magnesium cadmium zinc telluride (Mg<sub>2</sub>CdZnTe<sub>4</sub>) (space group P-4m2) (at 3 GPa) was studied in LDA, where its theoretical band gap equals 1.64 eV.